Computed values

Within PET-OMat-S (machine-learned potential), Mo substituting for Si in Si (Ia-3) (1 in 64) is found to have a substitutional energy of 1.89 eV.